{"formula": "příbramite (CuSbSe2)", "sg": "Pnma", "case": "neutral Cu vacancy, Cu-rich", "xc": "r²SCAN+rVV10", "unrelaxed defect formation energy [eV]": 0.44}
{"formula": "La3Mg2Au3Tl", "sg": "Amm2", "case": "neutral La vacancy, site 2a at 0 0 0, La-rich", "xc": "r²SCAN", "unrelaxed defect formation energy [eV]": 2.97}
{"formula": "tetragonal SrAu2Sn2", "sg": "P4/nmm", "case": "neutral missing Sn atom (VSn), Sn-rich growth, Wyckoff site 2b at x = 0.75, y = 0.25, z = 0.5", "xc": "r²SCAN", "unrelaxed defect formation energy [eV]": 0.91}
{"formula": "orthorhombic MoPt2", "sg": "Immm", "case": "neutral missing Mo atom (VMo), at the Mo-rich extreme", "xc": "r²SCAN", "unrelaxed defect formation energy [eV]": 2.51}
{"formula": "hexagonal Ni2SbTe2", "sg": "P63/mmc", "case": "neutral missing Sb atom (VSb), at the Sb-rich extreme", "xc": "r²SCAN+rVV10", "unrelaxed defect formation energy [eV]": 2.73, "change in net magnetic moment [Bohr magnetons]": 0.0}
{"formula": "monoclinic C6H8CdCl2N2", "sg": "P21/m", "case": "neutral missing H atom (VH), 4f site (0.46, 0.11, 0.15), under H-rich conditions", "xc": "r²SCAN+rVV10", "unrelaxed defect formation energy [eV]": 2.15, "change in net magnetic moment [Bohr magnetons]": 1}
{"formula": "tetragonal CsRb2SiF7", "sg": "P4/mbm", "case": "neutral missing Cs atom (VCs), at the Cs-rich extreme", "xc": "r²SCAN", "unrelaxed defect formation energy [eV]": 6.25}
{"formula": "hexagonal WMoSe4", "sg": "P-6m2", "case": "neutral missing Se atom (VSe), 2g position, fractional coordinates 0, 0, 0.37, Se-rich chemical potential", "xc": "r²SCAN+rVV10", "unrelaxed defect formation energy [eV]": 3.26, "change in net magnetic moment [Bohr magnetons]": 0.0}
{"formula": "tetragonal Cd2SeS", "sg": "I-42d", "case": "neutral missing Se atom (VSe), at the Se-rich extreme", "xc": "r²SCAN+rVV10", "unrelaxed defect formation energy [eV]": 3.84, "change in net magnetic moment [Bohr magnetons]": 0.0}
{"formula": "cubic SrPtSi", "sg": "P213", "case": "neutral missing Pt atom (VPt), at the Pt-rich extreme", "xc": "r²SCAN", "unrelaxed defect formation energy [eV]": 3.63, "change in net magnetic moment [Bohr magnetons]": 0.0}
{"formula": "monoclinic iridium ditelluride", "sg": "C2/m", "case": "neutral missing Te atom (VTe), 4i, frac. coords. 0.22 0 0.74, μ_Te at the Te-rich limit", "xc": "r²SCAN", "unrelaxed defect formation energy [eV]": 2.93, "change in net magnetic moment [Bohr magnetons]": 0.0}
{"formula": "1H-CaAlSi", "case": "neutral missing Al atom (VAl), at the Al-rich extreme", "xc": "r²SCAN", "unrelaxed defect formation energy [eV]": 1.12}